Calculated properties

Formula, Space group, Functional, Conduction-band effective mass [m0]
Tl2UF6, Immm, r²SCAN+U, 37.00
Na2CdOTe, P4/mmm, r2SCAN, 0.18
C6H8Cl2N2O2Zn, Pc, r²SCAN+rVV10, 11.00
Rb2Pt3USe6, Fmmm, r²SCAN+rVV10, 2.00
C14H6CrO6S, P-1, r²SCAN+rVV10, 9.80
CsLiMnTe2, I-4m2, r²SCAN+rVV10, 1.50
Li2CeNdO2Te2, P4mm, r2SCAN, 4.80
CuInSiTe4, I-4, r²SCAN+rVV10, 0.58